DFT results

- CoScGe in Pnma, No. 62: r2SCAN worst-axis ρ0λ 58.6 ×10⁻¹⁶ Ω m²
- TiAgB in R-3m: r2SCAN worst-axis ρ0λ 27.9 ×10⁻¹⁶ Ω m²
- BiAu2BaSb in P4/nmm, No. 129: r2SCAN+rVV10 worst-axis ρ0λ 53.8 ×10⁻¹⁶ Ω m²
- Hf3GaCN in P-3m1: r2SCAN worst-axis ρ0λ 62.9 ×10⁻¹⁶ Ω m²